Simulation summary

MnPt$_{2}$Al$_{4}$ [R$\bar{3}$m] / BEEF-vdW / total magnetic moment per atom: 0.28 Bohr magnetons per atom
ordered AgCd$_{0.5}$Zn$_{1.5}$GaS$_{4}$ [P1], point defect Au$_\text{Zn}$ (site 3 of 3), 1-in-6 replacement / DFT-PBEsol / lattice parameter along the a axis: 6.429 Å / lattice parameter b: 6.650 Å / c lattice constant: 7.809 Å / average distance from the dopant site to its 4 nearest neighbors: 2.430 Å / ΔV$_{atom}$/V$_{atom}$: 0.702 %
PdGaAl [I4mm] / HISS / density of electronic states g(E) within roughly 0.2 eV on either side of the Fermi level: 0.182 states/eV per atom / Fermi-surface average of v$_{F}$: 13.11 10⁵ m/s
HfTa5Mo4 [P4/mmm], (101) surface, 9.5 Å film / HISS (remark: doubtful: it includes the strain energy of another functional's geometry) / specific surface energy: 3.12 J/m²
ordered CsFe$_{2}$Sb$_{1.5}$P$_{0.5}$ [Amm2] / DFT-PBEsol (remark: doubtful: the cell and its end members may not have kept one structure) / mixing energy relative to CsFe$_{2}$P$_{2}$ and CsFe$_{2}$Sb$_{2}$ in the I4/mmm structure: 46.93 meV/atom
CaCu$_{2}$Sb$_{2}$O$_{4}$Se$_{2}$ [P$\bar{1}$], point defect As$_\text{Se}$, 1-in-8 replacement / BEEF-vdW / density of electronic states g(E) within roughly 0.4 eV on either side of the Fermi level: 0.356 states/eV per atom
δ-Al3Ni2 [P-3m1], Bi substituting for Al (6-fold site), 1 in 18 / BEEF-vdW / density of electronic states g(E) within roughly 0.4 eV on either side of the Fermi level: 0.287 states/eV per atom
FrAlPo2 [C2/c], (001) surface, 12.3 Å film / DFT-HSE06 / calculated band gap E$_{g}$: 2.34 eV
ZrGeSSe$_{3}$ [P1] / rev-vdW-DF2 / density of electronic states g(E) within roughly 0.4 eV on either side of the Fermi level: 0.212 states/eV per atom / mixing energy relative to Zr$_{2}$SSe$_{3}$ and Ge$_{2}$SSe$_{3}$ in the P$\bar{1}$ structure: 48.79 meV/atom
In8P3As5 [R3m], neutral In vacancy (site 5 of 8), 48-atom cell / DFT-r2SCAN (remark: doubtful: the moment doesn't fit the electron count, so bands are partly filled on this k-mesh) / cell spin magnetic moment: 1.952 μB / maximum local spin moment: 0.420 μB
Ba$_{2}$CuGa$_{3}$Al$_{4}$ [C222], point defect Tl$_\text{Ga}$ (5-fold site), 1-in-9 replacement / DFT-r2SCAN / density of electronic states g(E) within roughly 0.4 eV on either side of the Fermi level: 0.337 states/eV per atom
ordered W$_{0.6}$Mo$_{0.4}$S$_{1.4}$Se$_{0.6}$ [Cm], two-dimensional (2D) nanosheet, 2-layer-thick film / vdW-DF3-opt2 (remark: doubtful) / valence band maximum below the vacuum level: 4.96 eV
Ra2TeH2 [I4/mmm], (101) surface, 12.7 Å film / DFT-HSE06 / specific surface energy: 0.44 J/m²
(110) Cs$_{2}$TaBr$_{2}$I$_{4}$ surface [C2/m], 6.4 Å thick film / DFT-PBEsol / specific surface energy: 0.06 J/m²
CuZn$_{2}$WO$_{6}$ [P1], point defect V$_\text{O}^{0}$ (site 5 of 6), 30-atom host supercell / DFT-r2SCAN / mean outward relaxation of the nearest neighbours around the defect: 0.285 Å / largest atomic shift in the host crystal: 0.937 Å
Ca3InNSb2 [Immm], neutral Sb-on-In antisite, 35-atom cell / OFR2 / density of electronic states g(E) within roughly 0.4 eV on either side of the Fermi level: 0.140 states/eV per atom